Simulation summary

1. SrPbZr₃O₈ (Cm): PBEsol (remark: doubtful) hole eff. mass (directional harmonic avg.) 1.348 m0
2. Pd₂Au (I4/mmm), neutral V_Pd, 27-atom cell: HSEsol density of electronic states g(E) within roughly 0.4 eV on either side of the Fermi level 0.758 states/eV per atom